Relaxed structures from a DFT study of these cases:
- bis(cyclopentadienyl)dimethylhafnium adsorbed on a full inhibitor layer of butanethiol (bound by BuSH → C4H9S* + ½ H2; 5.7 per nm²) on bare Ru(0001)
- the reaction HfCp2Me2 → C12H15Hf* + H* (by C-H scission; HfCp2Me2 = bis(cyclopentadienyl)dimethylhafnium) at a full inhibitor layer of butanethiol (bound by BuSH → C4H9S* + ½ H2; 5.7 per nm²) on bare Ru(0001)
- the reaction [C4H9S]* + HfCp2Me2 → Me* + [C4H9S]Hf(C5H5)2Me (HfCp2Me2 = bis(cyclopentadienyl)dimethylhafnium) at a full inhibitor layer of butanethiol (bound by BuSH → C4H9S* + ½ H2; 5.7 per nm²) on bare Ru(0001)
- the reaction HfCp2Me2 → Hf(C5H5)Me2* + C5H5* (HfCp2Me2 = bis(cyclopentadienyl)dimethylhafnium) at a full inhibitor layer of butanethiol (bound by BuSH → C4H9S* + ½ H2; 5.7 per nm²) on bare Ru(0001)
- bis(cyclopentadienyl)dimethylhafnium adsorbed on a full inhibitor layer of butanethiol (bound by BuSH → C4H9S* + ½ H2; 5.7 per nm²), less one molecule per cell, on bare Ru(0001)
- the reaction HfCp2Me2 → C12H15Hf* + H* (by C-H scission; HfCp2Me2 = bis(cyclopentadienyl)dimethylhafnium) at a full inhibitor layer of butanethiol (bound by BuSH → C4H9S* + ½ H2; 5.7 per nm²), less one molecule per cell, on bare Ru(0001)
- the reaction [C4H9S]* + HfCp2Me2 → Me* + [C4H9S]Hf(C5H5)2Me (HfCp2Me2 = bis(cyclopentadienyl)dimethylhafnium) at a full inhibitor layer of butanethiol (bound by BuSH → C4H9S* + ½ H2; 5.7 per nm²), less one molecule per cell, on bare Ru(0001)

They can include metastable forms and reference structures, such as a clean host or a free molecule. Learned potentials proposed many of the starting structures, and made any amorphous part.

A slab (C44H88HfRu100S8), relaxed in r2SCAN+rVV10 with the first 50 atoms held:
241
Lattice="13.485 0 0 -6.7425 11.6784 0 0 0 32.5" pbc="T T F"
Ru 0 1.557 6
Ru 2.697 1.557 6
Ru 5.394 1.557 6
Ru 8.091 1.557 6
Ru 10.788 1.557 6
Ru -1.349 3.893 6
Ru 1.348 3.893 6
Ru 4.045 3.893 6
Ru 6.742 3.893 6
Ru 9.439 3.893 6
Ru -2.697 6.229 6
Ru 0 6.229 6
Ru 2.697 6.229 6
Ru 5.394 6.229 6
Ru 8.091 6.229 6
Ru -4.046 8.564 6
Ru -1.349 8.564 6
Ru 1.348 8.564 6
Ru 4.045 8.564 6
Ru 6.742 8.564 6
Ru -5.394 10.9 6
Ru -2.697 10.9 6
Ru 0 10.9 6
Ru 2.697 10.9 6
Ru 5.394 10.9 6
Ru 1.348 0.779 8.126
Ru 4.045 0.779 8.126
Ru 6.742 0.779 8.126
Ru 9.439 0.779 8.126
Ru 12.136 0.779 8.126
Ru 0 3.114 8.126
Ru 2.697 3.114 8.126
Ru 5.394 3.114 8.126
Ru 8.091 3.114 8.126
Ru 10.788 3.114 8.126
Ru -1.349 5.45 8.126
Ru 1.348 5.45 8.126
Ru 4.045 5.45 8.126
Ru 6.742 5.45 8.126
Ru 9.439 5.45 8.126
Ru -2.697 7.786 8.126
Ru 0 7.786 8.126
Ru 2.697 7.786 8.126
Ru 5.394 7.786 8.126
Ru 8.091 7.786 8.126
Ru -4.046 10.121 8.126
Ru -1.349 10.121 8.126
Ru 1.348 10.121 8.126
Ru 4.045 10.121 8.126
Ru 6.742 10.121 8.126
Ru 5.407 1.562 10.24
Ru 4.058 3.894 10.242
Ru 6.756 3.899 10.234
Ru -2.697 6.227 10.242
Ru 0.003 6.223 10.219
Ru 2.694 6.223 10.235
Ru 5.394 6.245 10.222
Ru 8.091 6.232 10.238
Ru 1.352 8.548 10.24
Ru -4.043 8.573 10.232
Ru -1.343 8.556 10.231
Ru 4.054 8.574 10.244
Ru 6.733 8.557 10.239
Ru -2.707 10.905 10.237
Ru 0.004 10.913 10.246
Ru 2.71 10.89 10.24
Ru 0.004 1.566 10.265
Ru 2.699 1.56 10.255
Ru 8.095 1.566 10.256
Ru 10.797 1.558 10.255
Ru -1.346 3.897 10.264
Ru 1.341 3.885 10.253
Ru 9.433 3.881 10.275
Ru -5.394 10.885 10.266
Ru 5.41 10.897 10.259
Ru 1.364 0.788 12.301
Ru 4.063 0.786 12.293
Ru 6.74 0.779 12.325
Ru 9.448 0.774 12.28
Ru 12.148 0.772 12.322
Ru 2.691 3.117 12.306
Ru 5.405 3.119 12.306
Ru 10.825 3.112 12.313
Ru -1.313 5.459 12.309
Ru 1.41 5.456 12.31
Ru 4.066 5.458 12.294
Ru 6.77 5.457 12.279
Ru 9.448 5.474 12.301
Ru -2.676 7.753 12.302
Ru 0 7.798 12.298
Ru 2.725 7.798 12.316
Ru 5.397 7.756 12.328
Ru 8.132 7.805 12.349
Ru -4.018 10.133 12.329
Ru -1.335 10.107 12.285
Ru 1.349 10.119 12.291
Ru 4.037 10.104 12.319
Ru -0.062 3.159 12.354
Ru 6.755 10.188 12.408
Ru 8.125 3.108 12.569
H 6.764 8.559 13.324
S -0.109 9.283 14.048
S 5.324 1.61 14.059
S 2.816 4.722 14.084
S -3.937 8.475 14.096
C 6.792 11.402 14.108
S 9.444 1.991 14.188
S 7.864 4.823 14.171
S 3.744 8.718 14.197
S -0.56 4.625 14.32
H 2.211 0.262 14.524
C 1.163 0.525 14.612
C 12.366 0.34 14.715
H 4.626 11.601 14.692
H 1.896 9.797 15.28
H 8.071 0.451 15.415
C 0.658 1.618 15.388
H 5.883 4.29 15.422
H -2.51 5.473 15.423
H 8.481 6.84 15.431
C -0.734 1.491 15.462
H 10.964 3.719 15.504
H 3.612 2.147 15.61
C -1.887 4.6 15.623
C 6.706 4.979 15.63
H 6.316 5.999 15.564
H -1.527 8.245 15.622
C 2.885 9.521 15.642
H 4.1 0.444 15.672
C 8.459 1.443 15.658
C 4.466 1.467 15.692
H 7.618 2.133 15.707
C 2.53 5.522 15.719
H 1.491 5.864 15.695
H 3.202 6.38 15.694
C 8.84 7.835 15.69
C -0.565 8.743 15.746
H 1.251 2.43 15.782
H 5.995 9.057 15.768
H 3.447 10.442 15.81
H 7.985 8.487 15.858
H 12.07 2.159 15.959
H 0.18 7.996 16.026
H -3.991 10.359 16.001
H -1.322 10.656 16.277
H 0.379 10.436 16.607
C -0.596 9.943 16.675
H -3.07 6.932 16.85
C 5.986 9.517 16.759
H 2.787 0.171 16.929
H 10.092 0.723 16.864
H 6.158 1.049 16.921
C 9.291 1.469 16.927
C 5.299 1.718 16.933
H 5.691 2.738 16.925
H 2.104 3.786 16.918
H 3.808 4.214 16.856
C 2.798 4.634 16.918
C 7.415 4.722 16.944
C -3.728 7.804 16.902
H 2.053 7.941 16.856
H -3.085 8.68 16.913
C 2.857 8.677 16.906
C -4.359 10.835 16.91
Hf -6.457 11.456 16.9
H 9.783 2.445 16.998
H 7.702 3.671 17.016
C -1.205 4.675 16.983
H 8.358 5.279 16.964
H -0.632 5.61 17.04
H 3.788 8.107 16.975
H 4.951 9.777 16.974
H -0.46 3.873 17.058
H 6.278 8.782 17.514
H -3.988 10.331 17.799
H 3.329 10.428 18.048
H 7.919 0.288 18.089
H 10.772 3.651 18.131
H 5.626 4.544 18.13
H -2.91 5.376 18.101
H 6.286 6.158 18.089
H 8.245 8.639 18.148
H 4.181 0.437 18.227
C 8.441 1.245 18.175
C 4.5 1.479 18.215
H 7.659 2.005 18.195
H 3.584 2.082 18.181
C -2.154 4.59 18.176
C 6.569 5.1 18.159
C 2.64 5.42 18.219
H 1.648 5.888 18.229
H 3.364 6.239 18.218
H 8.267 6.905 18.154
H -1.104 7.502 18.164
C 8.915 7.779 18.179
C 2.715 9.531 18.167
C -0.921 9.658 18.153
H 11.687 1.64 18.318
H -1.993 9.789 18.311
H 1.691 9.897 18.26
H 0.742 2.503 18.358
H 0.534 8.064 18.475
C 12.543 1.068 18.635
C 0.4 1.529 18.668
C -0.519 8.279 18.657
H -0.442 10.43 18.766
C 5.79 11.42 19.119
C 1.203 0.488 19.174
H 4.931 10.777 19.215
H 2.271 0.522 19.312
H 4.147 8.446 19.379
C 3.116 8.809 19.447
C -6.37 11.056 19.433
C 9.197 1.294 19.494
C 5.25 1.759 19.51
H 5.648 2.774 19.544
H 2.101 3.773 19.539
H 3.821 4.154 19.529
C 2.822 4.592 19.482
C -1.436 4.686 19.516
C 7.287 4.829 19.477
C -3.801 7.802 19.493
H 9.935 0.495 19.573
H 6.088 1.071 19.637
H 9.725 2.243 19.62
H 7.571 3.778 19.561
H 8.206 5.413 19.557
H -0.858 5.611 19.588
H -3.084 6.983 19.571
H 2.477 7.945 19.639
H -3.244 8.734 19.616
H -0.745 3.851 19.653
H -0.696 8.191 19.731
H 7.439 10.092 19.796
H 8.509 1.19 20.337
H 6.658 5.075 20.336
H 8.997 7.719 20.339
H 3.045 9.47 20.314
H 4.589 1.636 20.371
H -2.142 4.668 20.35
H 2.689 5.207 20.375

A slab (C44H88HfRu100S8), relaxed in r2SCAN+rVV10 with the first 50 atoms held:
241
Lattice="13.485 0 0 -6.7425 11.6784 0 0 0 32.5" pbc="T T F"
Ru 0 1.557 6
Ru 2.697 1.557 6
Ru 5.394 1.557 6
Ru 8.091 1.557 6
Ru 10.788 1.557 6
Ru -1.349 3.893 6
Ru 1.348 3.893 6
Ru 4.045 3.893 6
Ru 6.742 3.893 6
Ru 9.439 3.893 6
Ru -2.697 6.229 6
Ru 0 6.229 6
Ru 2.697 6.229 6
Ru 5.394 6.229 6
Ru 8.091 6.229 6
Ru -4.046 8.564 6
Ru -1.349 8.564 6
Ru 1.348 8.564 6
Ru 4.045 8.564 6
Ru 6.742 8.564 6
Ru -5.394 10.9 6
Ru -2.697 10.9 6
Ru 0 10.9 6
Ru 2.697 10.9 6
Ru 5.394 10.9 6
Ru 1.348 0.779 8.126
Ru 4.045 0.779 8.126
Ru 6.742 0.779 8.126
Ru 9.439 0.779 8.126
Ru 12.136 0.779 8.126
Ru 0 3.114 8.126
Ru 2.697 3.114 8.126
Ru 5.394 3.114 8.126
Ru 8.091 3.114 8.126
Ru 10.788 3.114 8.126
Ru -1.349 5.45 8.126
Ru 1.348 5.45 8.126
Ru 4.045 5.45 8.126
Ru 6.742 5.45 8.126
Ru 9.439 5.45 8.126
Ru -2.697 7.786 8.126
Ru 0 7.786 8.126
Ru 2.697 7.786 8.126
Ru 5.394 7.786 8.126
Ru 8.091 7.786 8.126
Ru -4.046 10.121 8.126
Ru -1.349 10.121 8.126
Ru 1.348 10.121 8.126
Ru 4.045 10.121 8.126
Ru 6.742 10.121 8.126
Ru 5.403 1.564 10.246
Ru 10.788 1.561 10.24
Ru -1.349 3.901 10.242
Ru 6.758 3.899 10.236
Ru 0.005 6.236 10.229
Ru 2.695 6.225 10.231
Ru 8.085 6.233 10.248
Ru -4.043 8.566 10.234
Ru -1.343 8.561 10.24
Ru 1.347 8.555 10.243
Ru 4.053 8.573 10.223
Ru 6.734 8.561 10.249
Ru -2.706 10.895 10.245
Ru 2.71 10.894 10.231
Ru -0.002 1.564 10.26
Ru 2.704 1.56 10.252
Ru 8.091 1.562 10.251
Ru 1.345 3.892 10.253
Ru 4.06 3.892 10.256
Ru 9.43 3.872 10.273
Ru -2.694 6.23 10.251
Ru 5.386 6.24 10.254
Ru -5.393 10.887 10.263
Ru -0.002 10.911 10.252
Ru 5.411 10.892 10.251
Ru 1.36 0.798 12.292
Ru 4.049 0.775 12.305
Ru 6.729 0.78 12.322
Ru 9.459 0.788 12.274
Ru 12.136 0.76 12.308
Ru -0.001 3.127 12.306
Ru 2.674 3.135 12.315
Ru 5.401 3.099 12.32
Ru 10.847 3.134 12.318
Ru 6.777 5.43 12.305
Ru -1.335 5.489 12.302
Ru 1.398 5.454 12.29
Ru 4.041 5.451 12.315
Ru 9.438 5.467 12.302
Ru -2.699 7.769 12.317
Ru -0.017 7.778 12.322
Ru 2.697 7.783 12.287
Ru 8.127 7.832 12.343
Ru -4.024 10.132 12.322
Ru -1.305 10.102 12.295
Ru 1.339 10.139 12.294
Ru 4.037 10.125 12.293
Ru 5.397 7.796 12.365
Ru 6.777 10.186 12.369
Ru 8.112 3.047 12.602
H 6.735 7.063 13.32
S 3.895 8.632 14.029
S 5.195 1.643 14.124
S -1.448 4.102 14.107
S 2.654 4.682 14.128
S 7.926 4.734 14.138
S -3.972 8.411 14.144
S -0.008 9.316 14.091
C 6.803 11.388 14.087
S 9.252 1.779 14.314
H 2.197 0.351 14.521
C 1.136 0.569 14.593
C 12.348 0.273 14.692
H 4.627 11.492 14.671
H 5.818 4.524 15.234
H 1.596 11.416 15.195
H 9.076 6.418 15.342
C 0.576 1.629 15.385
C -0.81 1.428 15.451
H 0.725 4.614 15.525
C 6.753 4.988 15.547
H -2.934 5.31 15.505
C 8.331 0.77 15.552
H 7.296 1.109 15.567
H 6.591 6.069 15.571
H 1.517 6.181 15.604
H 6.097 9.032 15.619
H 2.366 9.412 15.632
H -1.826 9.557 15.616
H 3.378 1.88 15.658
C 4.428 2.163 15.743
H 10.372 3.564 15.717
C -2.391 4.387 15.686
C 1.69 5.104 15.664
C 9.026 7.456 15.664
C 3.405 9.089 15.739
H 1.129 2.456 15.804
H 4.474 3.251 15.753
H 7.976 7.704 15.797
C -0.747 9.637 15.754
H 11.948 2.038 15.959
H 4.024 9.948 16.006
H -3.891 10.484 15.977
H -0.501 10.68 15.962
H 2.842 7.193 16.56
H 4.557 7.516 16.631
H -0.551 7.682 16.62
C 6.396 9.401 16.6
H 7.479 9.19 16.692
H 10.061 0.61 16.82
H 7.309 3.375 16.846
C 3.573 7.976 16.752
C -0.236 8.709 16.841
H 0.858 8.697 16.84
Hf -6.405 11.443 16.849
H 3.024 0.303 16.867
H 5.071 0.462 16.88
C 9.01 0.916 16.903
C 7.29 4.469 16.86
C 2.39 4.674 16.943
H 3.428 5.029 16.93
H -2.743 7.11 16.926
C -3.657 7.715 16.928
H -3.337 8.752 16.95
C -4.214 11.014 16.877
C 5.08 1.552 16.967
H 6.127 1.855 17.02
H 2.449 3.583 16.976
H -0.821 3.675 16.995
C -1.577 4.468 16.965
H 8.332 4.782 16.981
H -1.029 5.415 16.996
H 9.018 1.975 17.192
H 5.918 8.846 17.4
H -3.858 10.482 17.763
H 1.692 10.712 17.751
H 7.244 0.296 17.939
H 5.407 4.724 17.86
C 8.317 0.096 17.984
C 6.459 4.975 18.033
H 6.5 6.069 18.046
H 3.304 1.864 18.144
H 10.423 3.417 18.11
H 10.256 5.15 18.15
C -2.489 4.348 18.188
H 0.641 4.921 18.175
C 1.7 5.178 18.21
H 1.738 6.272 18.232
H 8.678 6.384 18.172
C 9.006 7.425 18.187
H 8.089 8.018 18.156
C 3.408 8.524 18.174
C -0.749 9.138 18.216
H -1.839 9.166 18.19
H 3.729 9.568 18.175
H 11.593 1.478 18.278
C 4.387 1.958 18.267
H 0.609 2.462 18.404
H 2.346 8.553 18.427
H -0.432 10.164 18.415
H 4.567 3.017 18.463
C 12.474 0.938 18.587
C 0.307 1.461 18.669
C 5.775 11.274 19.018
H -0.488 7.187 19.121
H 5.248 7.849 19.108
H 4.942 10.596 19.079
C 1.149 0.438 19.151
H 3.929 6.693 19.212
C 4.168 7.756 19.245
H 4.604 0.069 19.304
H 2.21 0.513 19.319
C 7.109 10.959 19.347
C 8.817 0.383 19.391
H 6.862 3.323 19.374
C 6.919 4.414 19.369
C -0.294 8.236 19.354
H 9.882 0.167 19.496
C 4.836 1.127 19.46
C -1.77 4.389 19.53
C 2.298 4.61 19.493
H 3.378 4.767 19.542
C -3.752 7.697 19.495
H 0.776 8.333 19.548
H 5.915 1.203 19.616
H 8.674 1.437 19.648
H 2.129 3.534 19.571
H -1.068 3.561 19.638
H 7.959 4.687 19.572
H -2.824 7.126 19.565
H -3.495 8.754 19.598
H -1.209 5.317 19.655
H 7.473 9.996 19.676
H 1.541 11.463 20.134
H 6.31 4.785 20.197
H 3.926 8.122 20.246
H -0.817 8.475 20.283
H 4.347 1.452 20.381
H -2.484 4.325 20.354
H 1.854 5.079 20.374
H 9.111 7.423 20.351

A slab (C32H72Ru100S8), relaxed in r2SCAN+rVV10 with the first 50 atoms held:
212
Lattice="13.485 0 0 -6.7425 11.6784 0 0 0 27.5" pbc="T T F"
Ru 0 1.557 6
Ru 2.697 1.557 6
Ru 5.394 1.557 6
Ru 8.091 1.557 6
Ru 10.788 1.557 6
Ru -1.349 3.893 6
Ru 1.348 3.893 6
Ru 4.045 3.893 6
Ru 6.742 3.893 6
Ru 9.439 3.893 6
Ru -2.697 6.229 6
Ru 0 6.229 6
Ru 2.697 6.229 6
Ru 5.394 6.229 6
Ru 8.091 6.229 6
Ru -4.046 8.564 6
Ru -1.349 8.564 6
Ru 1.348 8.564 6
Ru 4.045 8.564 6
Ru 6.742 8.564 6
Ru -5.394 10.9 6
Ru -2.697 10.9 6
Ru 0 10.9 6
Ru 2.697 10.9 6
Ru 5.394 10.9 6
Ru 1.348 0.779 8.126
Ru 4.045 0.779 8.126
Ru 6.742 0.779 8.126
Ru 9.439 0.779 8.126
Ru 12.136 0.779 8.126
Ru 0 3.114 8.126
Ru 2.697 3.114 8.126
Ru 5.394 3.114 8.126
Ru 8.091 3.114 8.126
Ru 10.788 3.114 8.126
Ru -1.349 5.45 8.126
Ru 1.348 5.45 8.126
Ru 4.045 5.45 8.126
Ru 6.742 5.45 8.126
Ru 9.439 5.45 8.126
Ru -2.697 7.786 8.126
Ru 0 7.786 8.126
Ru 2.697 7.786 8.126
Ru 5.394 7.786 8.126
Ru 8.091 7.786 8.126
Ru -4.046 10.121 8.126
Ru -1.349 10.121 8.126
Ru 1.348 10.121 8.126
Ru 4.045 10.121 8.126
Ru 6.742 10.121 8.126
Ru 2.693 1.55 10.243
Ru 10.787 1.563 10.235
Ru -1.348 3.893 10.235
Ru 1.354 3.89 10.24
Ru -0.006 6.222 10.243
Ru 2.694 6.234 10.241
Ru 5.392 6.236 10.238
Ru 8.083 6.228 10.235
Ru -4.042 8.569 10.24
Ru 4.054 8.574 10.234
Ru 6.74 8.566 10.239
Ru -2.704 10.898 10.242
Ru 2.71 10.89 10.248
Ru 5.393 10.903 10.245
Ru 0.011 1.553 10.251
Ru 5.401 1.567 10.253
Ru 8.09 1.561 10.252
Ru 4.06 3.888 10.253
Ru 6.752 3.894 10.25
Ru 9.425 3.881 10.27
Ru -2.691 6.228 10.274
Ru -1.352 8.559 10.259
Ru 1.35 8.552 10.255
Ru -5.387 10.905 10.256
Ru 0 10.914 10.26
Ru 12.168 0.741 12.282
Ru 1.335 0.772 12.297
Ru 4.019 0.769 12.317
Ru 6.735 0.789 12.326
Ru 9.463 0.787 12.306
Ru 0.017 3.09 12.311
Ru 2.656 3.114 12.321
Ru 5.391 3.094 12.332
Ru 10.838 3.107 12.307
Ru -1.329 5.473 12.331
Ru 1.401 5.456 12.284
Ru 4.04 5.453 12.31
Ru 6.736 5.461 12.302
Ru 9.436 5.464 12.31
Ru -2.699 7.766 12.337
Ru -0.014 7.777 12.332
Ru 2.707 7.785 12.31
Ru 5.431 7.778 12.321
Ru 8.094 7.814 12.289
Ru -1.301 10.103 12.298
Ru 1.34 10.142 12.307
Ru -4.061 10.165 12.347
Ru 4.068 10.168 12.34
Ru 6.752 10.168 12.283
Ru 8.136 3.095 12.599
S -1.289 3.819 14.048
S 4.052 8.586 14.002
S 5.171 1.617 14.122
S 2.708 4.698 14.114
S 7.952 4.868 14.105
S -4.112 8.597 14.076
S -0.023 9.291 14.102
S 9.192 1.821 14.333
H 12.267 1.078 15.141
H 1.088 11.643 15.115
H 0.367 1.803 15.29
H 0.683 5.359 15.256
H 3.283 2.313 15.381
H 7.948 7.257 15.435
C 1.736 5.381 15.546
H -1.923 9.445 15.535
C 8.226 0.864 15.588
H 2.038 6.429 15.617
C 8.361 8.256 15.595
H 7.544 8.98 15.551
C 4.29 2.039 15.7
H 6.805 3.532 15.704
C -0.852 9.508 15.737
C -0.619 1.752 15.771
C -1.254 3.126 15.765
C 7.368 4.461 15.814
C 3.963 8.78 15.834
H 7.388 1.478 15.928
H 2.897 8.911 16.049
H -0.615 10.533 16.031
H 4.778 2.935 16.095
H 11.19 3.094 16.093
H 6.674 5.261 16.089
H 4.479 9.716 16.061
H 4.108 6.672 16.233
H 3.812 0.029 16.265
H 10.056 0.015 16.311
H 5.628 7.533 16.347
H 9.243 3.615 16.365
H -0.702 3.842 16.379
H -0.789 7.512 16.529
C 4.56 7.606 16.583
H 6.286 10.766 16.565
H -5.605 11.5 16.641
C 9.186 0.545 16.72
C 4.271 0.917 16.715
H 1.643 3.571 16.688
C 8.523 4.326 16.782
C 2.001 4.599 16.815
H -3.46 7.679 16.815
H 0.68 8.43 16.811
C -0.415 8.509 16.792
H 9.052 5.283 16.865
C -4.335 8.338 16.881
H 5.294 0.639 16.995
H 3.081 4.523 16.989
H -3.954 9.356 17.017
H 9.573 1.479 17.144
C -6.581 11.464 17.137
C -0.483 1.165 17.172
H 1.516 10.42 17.419
H 12.017 1.105 17.65
H 2.482 1.616 17.68
H 0.117 1.841 17.793
H 0.258 5.364 17.813
C 1.816 11.39 17.829
H 7.894 6.928 17.891
C 3.5 1.332 17.967
C 1.327 5.24 18.021
H 7.613 2.861 18.064
H 1.723 6.254 18.148
C 4.364 7.755 18.091
C 8.293 7.932 18.077
H 7.424 8.596 18.14
H -2.013 9.055 18.123
H 7.044 11.055 18.141
H 7.636 0.197 18.173
C 8.079 3.85 18.162
C -0.927 8.936 18.167
H 3.302 7.932 18.299
H 3.958 2.234 18.39
H 4.891 8.652 18.436
H -0.528 9.93 18.397
H 4.347 5.632 18.528
H 7.3 4.515 18.551
H -3.778 11.019 18.617
H 5.921 6.396 18.737
H 3.698 10.731 18.669
H 10.033 3.128 18.771
C 4.847 6.541 18.871
C 3.445 0.235 19.019
C 2.763 11.187 19.003
C 9.241 3.783 19.144
H -0.963 6.974 19.095
H 1.08 3.446 19.215
C 1.512 4.446 19.306
H 9.679 4.773 19.293
H -3.56 7.283 19.347
C -0.565 7.973 19.288
H -2.294 11.628 19.346
C -4.432 7.94 19.396
H 0.519 7.88 19.394
H 9.754 0.464 19.472
H 2.571 4.325 19.545
H -4.073 8.942 19.643
H 2.329 10.54 19.769
H 2.88 0.55 19.899
H 4.655 6.645 19.941
H 8.925 3.406 20.119
H 1.032 4.941 20.153
H 8.423 7.598 20.22
H -0.967 8.313 20.245

A slab (C32H72Ru100S8), relaxed in r2SCAN+rVV10 with the first 50 atoms held:
212
Lattice="13.485 0 0 -6.7425 11.6784 0 0 0 27.5" pbc="T T F"
Ru 0 1.557 6
Ru 2.697 1.557 6
Ru 5.394 1.557 6
Ru 8.091 1.557 6
Ru 10.788 1.557 6
Ru -1.349 3.893 6
Ru 1.348 3.893 6
Ru 4.045 3.893 6
Ru 6.742 3.893 6
Ru 9.439 3.893 6
Ru -2.697 6.229 6
Ru 0 6.229 6
Ru 2.697 6.229 6
Ru 5.394 6.229 6
Ru 8.091 6.229 6
Ru -4.046 8.564 6
Ru -1.349 8.564 6
Ru 1.348 8.564 6
Ru 4.045 8.564 6
Ru 6.742 8.564 6
Ru -5.394 10.9 6
Ru -2.697 10.9 6
Ru 0 10.9 6
Ru 2.697 10.9 6
Ru 5.394 10.9 6
Ru 1.348 0.779 8.126
Ru 4.045 0.779 8.126
Ru 6.742 0.779 8.126
Ru 9.439 0.779 8.126
Ru 12.136 0.779 8.126
Ru 0 3.114 8.126
Ru 2.697 3.114 8.126
Ru 5.394 3.114 8.126
Ru 8.091 3.114 8.126
Ru 10.788 3.114 8.126
Ru -1.349 5.45 8.126
Ru 1.348 5.45 8.126
Ru 4.045 5.45 8.126
Ru 6.742 5.45 8.126
Ru 9.439 5.45 8.126
Ru -2.697 7.786 8.126
Ru 0 7.786 8.126
Ru 2.697 7.786 8.126
Ru 5.394 7.786 8.126
Ru 8.091 7.786 8.126
Ru -4.046 10.121 8.126
Ru -1.349 10.121 8.126
Ru 1.348 10.121 8.126
Ru 4.045 10.121 8.126
Ru 6.742 10.121 8.126
Ru 5.388 1.552 10.235
Ru 10.786 1.558 10.23
Ru -1.356 3.883 10.237
Ru 4.049 3.891 10.234
Ru 6.738 3.91 10.234
Ru 9.456 3.888 10.249
Ru -0.006 6.226 10.238
Ru 5.402 6.234 10.235
Ru 8.09 6.229 10.249
Ru -4.044 8.566 10.238
Ru 4.053 8.564 10.232
Ru -5.39 10.907 10.245
Ru -2.697 10.893 10.247
Ru 2.704 10.902 10.241
Ru 2.692 1.547 10.254
Ru 8.089 1.548 10.27
Ru 0.005 1.551 10.257
Ru 1.344 3.9 10.26
Ru -2.689 6.225 10.251
Ru 2.688 6.23 10.256
Ru -1.344 8.567 10.266
Ru 1.351 8.564 10.25
Ru 6.742 8.56 10.256
Ru 0 10.897 10.267
Ru 5.396 10.902 10.254
Ru 9.422 0.75 12.326
Ru 1.332 0.771 12.3
Ru 4.017 0.769 12.322
Ru 6.739 0.788 12.322
Ru 0.012 3.085 12.281
Ru 2.644 3.083 12.319
Ru 5.389 3.127 12.279
Ru 8.077 3.119 12.296
Ru 10.808 3.126 12.327
Ru -1.366 5.43 12.328
Ru 1.396 5.411 12.34
Ru 4.047 5.436 12.297
Ru 6.771 5.446 12.319
Ru 9.436 5.425 12.316
Ru -0.002 7.721 12.323
Ru -2.707 7.787 12.317
Ru 2.695 7.79 12.317
Ru 5.428 7.766 12.33
Ru 8.064 7.794 12.32
Ru 1.317 10.134 12.339
Ru 4.05 10.095 12.307
Ru -4.051 10.158 12.326
Ru 6.752 10.158 12.283
Ru 12.188 0.745 12.355
Ru -1.294 10.114 12.363
S 10.776 1.55 13.987
S 5.252 1.686 14.03
S -4.118 8.63 14.029
S 4.086 8.564 14.032
S 2.83 4.674 14.115
S 8.106 4.743 14.107
S -0.428 6.356 14.215
S 0.089 9.852 14.317
H -5.969 11.03 15.074
H 7.126 0.436 15.189
H -1.734 8.112 15.185
H 1.786 1.553 15.342
H -3.462 10.993 15.324
H 2.163 6.542 15.419
H 7.895 6.65 15.485
H 3.758 2.525 15.649
C -1.395 7.152 15.572
C 0.216 11.138 15.641
C 2.318 5.493 15.686
C 7.746 5.591 15.705
H 4.191 10.201 15.729
C 10.721 1.722 15.813
C 4.671 1.936 15.756
H -0.938 2.847 15.815
H -2.26 6.514 15.775
C -4.228 9.06 15.837
C 4.181 9.111 15.795
H 1.349 5.06 15.939
H 6.684 5.43 15.901
H 11.113 3.822 15.954
H 6.291 8.872 16.016
C -5.483 11.247 16.037
H 4.402 0.943 16.118
H 9.664 1.844 16.067
C -4.128 10.556 16.081
H 2.28 10.953 16.113
H -0.761 11.139 16.137
H 11.078 0.769 16.217
C 1.345 1.073 16.221
H 8.3 8.66 16.175
C 11.563 2.885 16.294
H -3.431 8.496 16.318
H 3.241 8.798 16.251
H 0.351 1.498 16.359
H 4.315 5.656 16.446
H 6.68 2.215 16.483
H 5.709 3.673 16.469
H 0.393 7.885 16.465
H 9.67 5.192 16.564
C 5.383 8.625 16.575
C 1.324 10.806 16.62
C 5.674 2.6 16.677
H 5.364 7.536 16.682
C 8.616 5.104 16.845
C 3.329 5.333 16.799
C -0.504 7.343 16.783
H -6.119 10.814 16.814
H 1.279 9.749 16.906
H 8.428 4.04 17.029
H 1.948 1.337 17.097
H 3.422 4.277 17.069
H -3.662 10.724 17.063
H -0.159 6.375 17.155
H 8.028 1.042 17.597
H -1.429 9.123 17.559
C 11.708 2.854 17.812
H 2.825 7.195 17.752
H 5.373 10.389 17.792
H 0.104 3.917 17.895
H 8.616 6.956 17.926
C -1.183 8.113 17.911
C 5.39 9.303 17.947
C 1.27 11.663 17.88
C 2.925 6.14 18.031
H 12.126 1.885 18.11
C 5.297 2.351 18.137
H -1.315 4.948 18.082
C 8.359 5.908 18.114
H -2.139 7.635 18.162
H 5.26 1.27 18.309
H 4.279 2.716 18.316
H 10.715 2.912 18.274
C -0.894 3.974 18.339
H 7.285 5.897 18.328
H 1.931 5.823 18.363
H 7.52 9.172 18.362
H 0.311 11.498 18.386
H 3.379 11.591 18.371
H 4.453 9.064 18.463
C 6.566 8.943 18.842
C 2.415 11.386 18.842
H 4.922 6.294 18.854
H 0.656 8.647 18.927
H 7.269 2.613 18.994
H 6.293 4.08 18.98
C 6.256 2.999 19.124
H 10.207 5.446 19.149
H 6.569 7.882 19.09
C 3.919 6 19.175
C -0.312 8.194 19.158
H 2.42 10.34 19.159
C 9.13 5.398 19.323
H -0.786 3.931 19.425
H 8.876 4.359 19.541
H 3.975 4.966 19.523
H -0.119 7.197 19.562
H 9.086 0.327 19.739
H 6.523 9.502 19.779
H -0.782 8.79 19.944
H 3.645 6.626 20.026
H 5.958 2.811 20.158
H 8.909 5.99 20.213
